First-principles data

[PET-OMAD-S (machine-learned potential)] Hf₂SnTe₃H₆ (space group Cm, no. 8): formation energy = -0.22 eV/atom